Computed values

r2SCAN meta-GGA run on tetragonal Ba2SrCaPt [P4/mmm] finished: N(E_F) = 0.66 per eV per atom
r2SCAN meta-GGA run on monoclinic Ba8IrPt2In [P2/m] finished: N(E_F) = 0.58 per eV per atom
r2SCAN meta-GGA run on tetragonal NiIr3Zn4 [I4/mmm] finished: N(E_F) = 0.47 per eV per atom
r2SCAN meta-GGA run on Sc2Pt4GaAl [P4/mmm] finished: N(E_F) = 0.41 per eV per atom
r2SCAN meta-GGA run on PrBC [P212121] finished: N(E_F) = 0.25 per eV per atom
r2SCAN meta-GGA run on tetragonal MnAu4Al2 [I4/mmm] finished: N(E_F) = 0.30 per eV per atom
r2SCAN meta-GGA run on tetragonal Sr2Ca4As3F2 [I4/mmm] finished: N(E_F) = 0.30 per eV per atom
r2SCAN meta-GGA run on monoclinic Ti2Pd6Au [C2/m] finished: N(E_F) = 0.75 per eV per atom
r2SCAN meta-GGA run on tetragonal MnCuAu2 [P4/mmm] finished: N(E_F) = 0.31 per eV per atom
r²SCAN+rVV10 run on Ca4La2Bi3O2 [I4/mmm] finished: N(E_F) = 0.28 per eV per atom
r2SCAN meta-GGA run on hexagonal Y3Mg3Ir2Zn [P-62m] finished: N(E_F) = 0.54 per eV per atom
r2SCAN meta-GGA run on monoclinic CoNi2Ir8 [C2/m] finished: N(E_F) = 0.94 per eV per atom
r2SCAN meta-GGA run on orthorhombic Zr3Mn2Al6 [Pmmn] finished: N(E_F) = 0.58 per eV per atom
r2SCAN meta-GGA run on Zr3SnC2 MAX phase finished: N(E_F) = 0.28 per eV per atom
r²SCAN+rVV10 run on Rb3LiU2Se6 [C2/m] finished: N(E_F) = 0.20 per eV per atom
r2SCAN meta-GGA run on HfV2Ru5B2 [P4/mbm] finished: N(E_F) = 0.25 per eV per atom
r2SCAN meta-GGA run on orthorhombic YCo6Sn6 [Immm] finished: N(E_F) = 0.51 per eV per atom
r2SCAN meta-GGA run on monoclinic MgAg8Sn2 [C2/m] finished: N(E_F) = 0.26 per eV per atom
r2SCAN meta-GGA run on orthorhombic Hf3ZrAl2 [Fmm2] finished: N(E_F) = 0.89 per eV per atom
r2SCAN meta-GGA run on tetragonal NbPdAu [I4mm] finished: N(E_F) = 0.72 per eV per atom
r2SCAN meta-GGA run on orthorhombic CaLaRhGa [Amm2] finished: N(E_F) = 0.67 per eV per atom
r2SCAN meta-GGA run on Fe5Co3 [Cmmm] finished: N(E_F) = 0.27 per eV per atom
r²SCAN+rVV10 run on orthorhombic Sr2AlSnTe5 [Cmc2_1] finished: N(E_F) = 0.29 per eV per atom
r2SCAN meta-GGA run on MnCoRuZn [F-43m] finished: N(E_F) = 0.82 per eV per atom